Calculated properties

Q: What does HSE give for the Ge_Sn defect in SnSiO4 in Cmmm, orthorhombic (1/4 substitution)?
A: The calculated widest gap near the Fermi level is 4.474 eV and the calculated gap between filled and empty levels is 4.474 eV.

Q: What does rMS-RPBEl give for a (010) slab of Hf2CoAu in P21/m, monoclinic (film thickness 6.2 Å)?
A: The density of states within about 0.2 eV of the Fermi level is 0.972 states/eV per atom.

Q: What does rMS-RPBEl give for a neutral Zr-on-Ti antisite (site 1 of 2) in Zr4Ti3N7 in P-1 (28-atom cell)?
A: The density of states within about 0.4 eV of the Fermi level is 0.365 states/eV per atom.

Q: What does MACE-MPA-0 (machine-learned potential) give for CoAg2Ni6Cu6 in Fmm2?
A: The shear modulus (Hill average) is 57.47 GPa, the Young's modulus (Hill average) is 152.5 GPa, the highest zone-centre vibration of the computed cell is 244.1 cm⁻¹, the energy of mixing from CoNi2Cu2 and AgNi2Cu2 in the I4mm structure is 38.47 meV/atom, the Poisson's ratio (Hill average) is 0.327 and the longitudinal speed of sound in a polycrystal is 4.970 km/s.